Computed values

Within PBEsol, SnHgCs2S4 in C2, monoclinic is found to have a lowest q = 0 optical phonon frequency ν_opt (minus sign if imaginary) of 31.47 cm-1, a mean high-frequency relative permittivity of 5.245 and a n_avg (long-wavelength limit, mean over directions) of 2.290.
Ni4CdSc in F-43m, cubic (uniaxial strain ∥ [001]: +2%, transverse dimensions constant) was studied in r2SCAN, where its lowest q = 0 optical phonon frequency ν_opt (minus sign if imaginary) equals 126.4 cm-1.
Within PBEsol, Al4NP2Bi in Pmm2, orthorhombic (constrained to the Ga4NP2Bi lattice) is found to have a lowest q = 0 optical phonon frequency ν_opt (minus sign if imaginary) of 45.13 cm-1.
Sc4Au6CuAg in I4mm was studied in PBEsol, where its lowest q = 0 optical phonon frequency ν_opt (minus sign if imaginary) equals 44.80 cm-1.
Within HSE06, KCl2 in C2/m, monoclinic is found to have a lowest q = 0 optical phonon frequency ν_opt (minus sign if imaginary) of 41.87 cm-1.
Within LDA, WO3 in Pm-3m, cubic (shear strain of +2.25% between the [001] and [110] directions) is found to have a lowest q = 0 optical phonon frequency ν_opt (minus sign if imaginary) of -247.8 cm-1.
cubic perovskite MgRbCl3 (under biaxial strain of -0.5% in the (110) plane) was studied in WC, where its lowest q = 0 optical phonon frequency ν_opt (minus sign if imaginary) equals 58.30 cm-1.
Within PET-OMat-S (machine-learned potential), Co2BaSi2 in I4/mmm, tetragonal is found to have a lowest q = 0 optical phonon frequency ν_opt (minus sign if imaginary) of 110.3 cm-1.